Calculated properties

Compound; Symmetry; Case; Functional; Remark; Result
NiMoO4 (nickel(II) molybdate); Cmcm, #63; (110)-oriented surface, d_slab = 4.7 Å; r2SCAN+rVV10; -; largest spin moment on one atom 1.645 μB
Ba4Ca8AlPb3; Cm, #8; -; PET-OMat-S (machine-learned potential); -; volume 40.6 Å³/atom
BaPd2Au; R-3m; -; DFT (PBEsol); -; formation energy -0.48 eV/atom
Na2BiInSe4; P2/m, #10; neutral Na vacancy (V_Na) (site 2 of 2), 32 atoms/cell; DFT (PBEsol); doubtful; "net spin moment of the cell 0.388 μB; largest spin moment on one atom 0.028 μB"